Computed values

B4 O7 V1 in Cmcm, no. 63; r²SCAN+U shifted to the HSE06 gap; static index of refraction (electronic only): 1.75; high-frequency dielectric constant ε$_{∞}$: 3.06; real part of the complex refractive index at 589 nm: 1.76; long-wavelength birefringence: 0.033; Δn(589 nm): 0.034; V$_{d}$: 78
HfAuAl in F-43m; r²SCAN shifted to the HSE06 gap; static index of refraction (electronic only): 4.17; high-frequency dielectric constant ε$_{∞}$: 17.4; real part of the complex refractive index at 589 nm: 5.02; photon energy hν at the 1 per micron onset of direct absorption: 1.14 eV; calculated blueshift of the absorption onset from the bandgap: 0.20 eV; photon energy hν at the 10 per micron onset of direct absorption: 1.44 eV
Br6 Pb1 Rb4 in R$\bar{3}$c, no. 167; r²SCAN+rVV10 shifted to the HSE06 gap; static index of refraction (electronic only): 1.79; high-frequency dielectric constant ε$_{∞}$: 3.22; real part of the complex refractive index at 589 nm: 1.84; long-wavelength birefringence: 0.006; Δn(589 nm): 0.006; V$_{d}$: 22
Ag1 Co1 O4 P1 in P$\bar{1}$, no. 2; r²SCAN+U shifted to the HSE06 gap; static index of refraction (electronic only): 1.84; high-frequency dielectric constant ε$_{∞}$: 3.39; real part of the complex refractive index at 589 nm: 1.87; long-wavelength birefringence: 0.027; Δn(589 nm): 0.030; V$_{d}$: 42
Mg2TiSnO6 in R3; r²SCAN shifted to the HSE06 gap; static index of refraction (electronic only): 1.99; high-frequency dielectric constant ε$_{∞}$: 3.94; real part of the complex refractive index at 589 nm: 2.03; long-wavelength birefringence: 0.042; Δn(589 nm): 0.045; V$_{d}$: 30
Cl7 Os1 Tl3 in Cm, no. 8; r²SCAN+rVV10 shifted to the HSE06 gap; static index of refraction (electronic only): 2.20; high-frequency dielectric constant ε$_{∞}$: 4.83; real part of the complex refractive index at 589 nm: 2.37; long-wavelength birefringence: 0.136; Δn(589 nm): 0.526; photon energy hν at the 1 per micron onset of direct absorption: 1.38 eV
In1 Na1 Po2 in I4/mcm, no. 140; r²SCAN shifted to the HSE06 gap with spin–orbit coupling; static index of refraction (electronic only): 3.52; high-frequency dielectric constant ε$_{∞}$: 12.4; real part of the complex refractive index at 589 nm: 3.28; long-wavelength birefringence: 0.636; Δn(589 nm): 0.671; photon energy hν at the 1 per micron onset of direct absorption: 0.88 eV
B2 O6 Rb3 Sm1 in P$\bar{3}$m1, no. 164; r²SCAN shifted to the HSE06 gap; static index of refraction (electronic only): 1.65; high-frequency dielectric constant ε$_{∞}$: 2.72; real part of the complex refractive index at 589 nm: 1.67; long-wavelength birefringence: 0.042; Δn(589 nm): 0.045; V$_{d}$: 54